Crystal  Symmetry  System  Method  Remark  Result  measured
Mg4TeSe3  P63mc  -  PBEsol  -  hole mass (harmonic mean over directions) 0.534 m_e; shear modulus (Hill average) 13.40 GPa; Young's modulus (Hill average) 36.53 GPa; elastic constant C11 64.07 GPa; elastic constant C12 38.43 GPa; elastic constant C13 33.10 GPa  -
InAl$_3$Sb$_2$As$_2$  R3m  -  WC  doubtful: the gap is so narrow that the bands may be inverted  hole mass (harmonic mean over directions) 0.095 m_e  -
ZnAl2SnO6  P-3m1  +1.6% biaxial strain in the (0001) plane  rev-vdW-DF2  -  volume 11.4 Å³ per atom  -
BaMgOPo  P63mc  -  PBEsol  -  mean electron mass 0.17 electron masses  -
Sc$_2$HfAlN  P4/mmm  fixed Sc$_2$TiAlN cell  PBEsol  -  resistivity times mean free path, ρλ (along c) 15.59 10⁻¹⁶ Ω m²  -
Ti$_2$Rh  I4/mmm  -  PBEsol  -  elastic Debye temperature 473.4 K  Ti2Rh (phase not stated): Debye temperature = 478 K (calorimetric)
BeZn$_2$STe$_2$  P6$_3$mc  +3% (11-20) biaxial strain, out-of-plane dimension fixed  HSE06  without LO-TO splitting  top optical phonon 551 cm⁻¹  -
InGa$_2$AlP$_4$  P-42m  (001)-plane biaxial strain: +1%  HSE06  -  calculated band gap 2.10 eV  -
OsAsSb  Pmn21  -  PBEsol  -  bulk modulus 163 GPa  -
CaLaAsTe  R3m  -  r2SCAN+D3(BJ)  without LO-TO splitting  top optical phonon 208 cm⁻¹  -
hafnium germanate  C2/m  -  r²SCAN  -  hole mass (harmonic mean over directions) 2.322 m_e  -
Rb$_2$Ga$_2$SiGe  P-6m2  -  HSE06  -  volume 29.9 Å³ per atom  -
Ga$_2$AlN$_3$  I-4m2  (110)-plane biaxial strain: -1.5%  LDA  -  energy relative to the unstrained cell 4.527 meV/atom; mean in-plane stress, positive in tension -4.304 GPa  -
CaSc$_3$N  Pm-3m  -  r²SCAN  -  energy of formation -0.50 eV per atom  -
Nb$_3$WO$_8$  Pm-3m  -  r2SCAN+SOC  -  density of states within about 0.4 eV of the Fermi level 1.081 states/eV per atom  -
lead chloride  P2$_1$/m  (100)-plane biaxial strain: +1.5%  vdW-DF2  -  energy relative to the unstrained cell 1.268 meV/atom; mean in-plane stress, positive in tension 0.413 GPa  -
TiPtSi  P63mc  -  AM05  -  energy of formation -1.00 eV per atom  -
AlB2-type CrB2  P6/mmm  +2.25% shear strain between [1-100] and [11-20]  LDA  -  net moment 0.00 μB per atom  -
In$_2$GaAlP$_3$Sb  Cm  (001)-plane biaxial strain: -1%  LDA  -  calculated smallest direct gap 0.162 eV  -
Mn$_2$CoZn  P4mm  +1.5% (100) biaxial strain, out-of-plane dimension fixed  r²SCAN  -  net moment 2.25 μB per atom  -
BaLaAgS3  Cmcm  -  PBEsol  -  transverse speed of sound in a polycrystal 1.650 km/s; elastic Debye temperature 189.0 K  -
Pb4SnSe3Te2  R3m  -  PBEsol  -  volume 29.9 Å³ per atom  -
NbTi$_2$  Fd-3m  fixed NbV$_2$ cell  r²SCAN  -  mean distance to the nearest neighbour 2.664 Å; mean distance from the Ti site to its 6 nearest neighbours 2.520 Å  -
TiMoSi$_4$C$_6$  Pmm2  -  PBEsol  -  calculated band gap 0.00 eV  -